DFT results

PET-OMat-S (machine-learned potential) predicts that tetragonal ScRuZn₅ (P4/mmm) has a bulk modulus K of 79 GPa.

DFT (PBEsol) gives monoclinic BaPbHgO₂I₂ (Cm) a bulk modulus K of 32 GPa.

SevenNet-l3i5 (machine-learned potential) gives BaLaTi2N5 (P4/mmm) a bulk modulus K of 152 GPa.

PET-OMAD-S (machine-learned potential) gives hexagonal ZrCuAl (P6̄2m) a bulk modulus K of 117 GPa.

MACE-MPA-0 (machine-learned potential) predicts that tetragonal ZrMnPd₆ (P4/mmm) has a bulk modulus K of 155 GPa.

r²SCAN+rVV10 gives hexagonal TiS₂ (P6₃mc) a bulk modulus K of 42 GPa. Measurements on TiS2 (P-3m1) find a bulk modulus of 45.9 GPa.

DFT (r2SCAN) gives tetragonal MgCdRh₈Zn₄Sn₂ (I4/mmm) (at the lattice parameters of MgCdRh₈Zn₄Ge₂) a bulk modulus K of 229 GPa.

MACE-MPA-0 (machine-learned potential) gives monoclinic ordered AlP₀.₆₂₅As₀.₃₇₅ (Pm) a bulk modulus K of 92 GPa.

DFT (PBEsol) gives hexagonal La₂PdNiSn₂ (P6̄m2) a bulk modulus K of 75 GPa.

DFT (r2SCAN) predicts that tetragonal BeAg₂GeS₄ (I4̄2m) (at the lattice parameters of BeAg₂SnS₄) has a bulk modulus K of 52 GPa.

DFT (PBEsol) gives tetragonal Mo₄Ag (I4/m) a bulk modulus K of 235 GPa.

r²SCAN+D3(BJ) gives monoclinic C₂H₁₆Ga₉N (P2₁) a bulk modulus K of 8 GPa.

DFT (r2SCAN) predicts that tetragonal Pb₅GeSe₃S₃ (P4/mmm) has a bulk modulus K of 54 GPa.

MACE-MPA-0 (machine-learned potential) predicts that monoclinic CdSn₅Te₆ (C2/m) has a bulk modulus K of 38 GPa.

PET-OMAD-S (machine-learned potential) gives hexagonal NaScSe₂ (P6₃/mmc) (at the lattice parameters of NaScS₂) a bulk modulus K of 77 GPa.

PET-OMat-S (machine-learned potential) gives orthorhombic Li₂GeTe₃ (Imm2) a bulk modulus K of 22 GPa.

hybrid DFT (HSE06) gives monoclinic Ag₂CdGeS₃Se (Cm) a bulk modulus K of 55 GPa.

HSE06+D3(BJ) predicts that monoclinic Mg₄S₂I₃Br (Cm) has a bulk modulus K of 32 GPa.

EAM (force field) predicts that Co7Ni (Fm-3m) has a bulk modulus K of 177 GPa.

PET-OMat-S (machine-learned potential) gives rhombohedral Sr₂PtNiO₆ (R3̄) a bulk modulus K of 125 GPa.

EAM (force field) gives tetragonal CoNi₇ (I4/mmm) a bulk modulus K of 180 GPa.

DFT (PBEsol) predicts that Cd2Be3Te5 (I-4m2) has a bulk modulus K of 52 GPa.

PET-OMat-S (machine-learned potential) predicts that CuTiNS (R-3m) has a bulk modulus K of 126 GPa.

MACE-MPA-0 (machine-learned potential) predicts that monoclinic RhRu₄Ni₃ (P2/m) has a bulk modulus K of 255 GPa.